First-principles data

CaTeO₃ (space group P2₁/m) was studied in PBEsol, where its mean distance from the Ca site to its 7 nearest neighbours equals 2.530 Å.